Computed values

Formula	Space group	System	Functional	Theoretical electronic band gap [eV]	experimental value
rhombohedral Ba$_2$ScBiO$_6$	#148	-	PBEsol	1.93	-
monoclinic RbICl	#8	-	HSE06	3.05	-
La4SnGe3	Cm	-3% biaxial strain in the (010) plane, other dimensions held	PBEsol	0.00	-
orthorhombic ordered Si$_{0.5}$Ge$_{0.5}$O$_2$	#17	(2+2) SL	r²SCAN	5.23	-
Be2SSe	I-42d	-	HISS	4.12	-
monoclinic Sr$_2$SbSnAs	#11	-	HISS	0.85	-
Ca6Si2SO	C2/m	-	HSE06	1.15	-
trigonal Sr$_2$CaSe$_3$	#164	-	HSE06	3.06	-
wurtzite ZnS	P63mc	+2.25% shear strain between [0001] and [1-100]	PBEsol	2.13	unstrained ZnS (2H, P63mc): band gap 3.91 eV (2 K, gap at Gamma)
monoclinic MnVCo$_6$Si$_4$	#12	-	PBEsol+DMFT	0.00	-
hexagonal zinc telluride	#186	at p = 1 GPa	HSE06	2.28	ZnTe (F-43m) at ambient pressure: band gap 2.3 eV (bulk)
orthorhombic K$_2$PdCl$_3$Br	#38	-	r²SCAN+SOC	1.54	-
tetragonal ZnMoPt$_6$	#123	with the lattice vectors of MgMoPt$_6$	HSE12	0.00	-
tetragonal TiCoSi	#129	-	SCAN	0.00	-
tetragonal HfSnO$_4$	#119	(110)-plane biaxial strain: +1.6%, cell clamped out of plane	M08-SO	7.40	-
trigonal BaLuCu$_2$Ge$_2$	#164	-	OFR2	0.00	-
tetragonal LaAu$_2$In$_2$	#139	-	HSE06	0.00	-
triclinic titanium trialuminide	#2	-	HSE06	0.00	TiAl3 (phase not stated): band gap 0 eV (metallic, no gap)
tetragonal mercury(I) fluoride	#139	-	B1WC	2.11	-
Mg2Ga	P-62m	-	rSCAN	0.00	-
ilmenite-type zinc metatitanate	#148	uniaxial strain ∥ [0001]: +1.5%	HSE06	4.76	unstrained ZnTiO3 (R-3): band gap 3.1 eV
PdPtNi2GeSi	P4mm	-0.8% uniaxial strain along [110]	PBEsol	0.00	-
tetragonal Ta$_4$Mo$_3$	#139	-	WC	0.00	-
B8 beryllium telluride	-	-	HSE12	0.00	BeTe (F-43m): band gap 2.8 eV (indirect)
triclinic LiGe$_2$H$_3$O$_5$	#1	-	AM05	1.84	-
tetragonal Ga$_2$BP$_3$	#119	with the lattice vectors of Al$_2$BP$_3$	TASK	1.26	-
tetragonal Sr$_2$Ca$_4$GeO$_8$	#139	-	HSE06	3.68	-
orthorhombic BaTl$_2$Te$_4$	#66	-	PBEsol	0.00	-
trigonal ordered Mg$_{0.75}$Zn$_{0.25}$O	#156	-	HSE06	3.85	-
tetragonal TiIrRhAl$_6$	#99	-	HISS	0.00	-
tetragonal K$_3$InI$_4$	#139	+3% axial strain along [100] at fixed cross-section	HSE06	2.95	-
cubic TaNiGa	#216	biaxially strained by +1% in the (001) plane	B1WC	0.66	-